DFT results

In-Ga compound InGa [#221], (110) slab, d_slab = 15.0 Å by PBEsol -> mean distance to the nearest neighbour 3.001 Å, distance between the film's outermost nuclei 12.64 Å, shortest distance between two atoms 2.995 Å